Computed values

formula	space group	case	method	remark	result	lab value
Pt2CoGe2	Amm2	at 2.5 GPa	LDA	-	computed E_g 0.00 eV	-
tetragonal ordered Rb₀.₅Na₀.₅PbBr₃	P4/mmm, no. 123	-	LDA	-	lowest zone-centre optic mode frequency (negative when imaginary) -86.07 1/cm	-
rock-salt NaF	Fm-3m	+2% uniaxial strain along [110], other dimensions held	PBE	-	strain energy 1.001 meV per atom; stress along the uniaxial loading direction (positive for tension) 1.591 GPa	-
orthorhombic Ga₇P₆As	Imm2, no. 44	-	PBE	-	E_form -0.41 eV per atom	-
cubic Ca₂ZrPbO₆	Fm3̄m, no. 225	-	PBEsol	-	computed minimum direct band gap 2.968 eV	-
TiNb5	P2/m	-	AM05	-	DOS near E_F (about ±0.2 eV) 1.448 states/eV per atom	-
trigonal GeSi₅C₆	P3m1, no. 156	+3% uniaxial deformation along [112̄0]	PBEsol	-	mean lateral strain ε_lat -0.472 %	-
tetragonal Mn₅Sn₃Ge₄	I4mm, no. 107	-	PBE	-	magnetic moment per atom 0.75 μ_B/atom	-
hexagonal FePt₂Ni	P6̄m2, no. 187	-	PBEsol	doubtful	DOS near E_F (about ±0.2 eV) 1.067 states/eV per atom	-
CdHgAsI	R3m	-	PBE	-	computed E_g 0.00 eV	-
trigonal Ti₂Nb₃ZrN₆	P3m1, no. 156	-	SevenNet-l3i5 (machine-learned potential)	-	modulus of rigidity (Hill average) 96.79 GPa; VRH-averaged elastic modulus E 259.6 GPa; elastic stiffness c11 391.5 GPa; elastic stiffness c12 191.8 GPa; elastic stiffness c13 228.3 GPa; elastic stiffness c33 374.5 GPa	-
double perovskite Ba₂LuNbO₆	-	-	r²SCAN	-	volume per atom 14.7 Å^3/atom	-
monoclinic Sc₃Ga₂AlN₆	Cm, no. 8	-	PBEsol	-	harmonic mean of the directional hole effective masses 0.793 m0	-
cubic HfMn	Pm3̄m, no. 221	-	r²SCAN	doubtful: the cell isn't fully relaxed	E_form 0.02 eV per atom	-
trigonal InB₂Sb₃	P3m1, no. 156	-	PET-OMat-S (machine-learned potential)	without LO-TO splitting	highest Γ-point phonon frequency 593 1/cm	-
cubic Ta₄Co₂C	Fd3̄m, no. 227	-	PBE	-	largest single-site spin moment (m_max) 0.650 μ_B	-
orthorhombic Ti₃Nb₂C₂N₃	Imm2, no. 44	-	r²SCAN	-	volume per atom 10.3 Å^3/atom	-
rhombohedral Cd₂Ge₂N₃I₃	R3, no. 146	-	r²SCAN	-	density 5.355 g cm⁻³; average distance from each atom to its closest neighbor 2.299 Å; a-axis lattice constant 5.768 Å; cell length c 25.60 Å; mean bond length between the I site and its 2 nearest neighbours 3.116 Å	-
GeInSbTe₄	-	nanosheet, at the lattice parameters of GeBiSbTe₄	r²SCAN	doubtful	workfunction 4.35 eV	-
orthorhombic barium metastannate	Imma, no. 74	-1.6% uniaxial deformation along [001]	HSE06@PBE	-	computed minimum direct band gap 2.655 eV	unstrained BaSnO3 (cubic perovskite, Pm-3m): smallest direct gap = 3.5 eV (approximate)
MoSSe	-	nanosheet	PW91	doubtful	CBM depth below vacuum 3.81 eV	-
hexagonal trisodium antimonide	P6₃/mmc, no. 194	at 2 GPa	HSE06@PBE	-	computed E_g 1.28 eV	Na3Sb (α, P63/mmc) at ambient pressure: band gap = 1.1 eV
triclinic GaSiGe₂	P1̄, no. 2	-	LDA	doubtful	DOS near E_F (about ±0.4 eV) 0.339 states/eV per atom	-
rhombohedral ordered Cd₀.₂Zn₀.₈S	R3m, no. 160	-	mBJ	-	electron effective mass 0.29 m0	-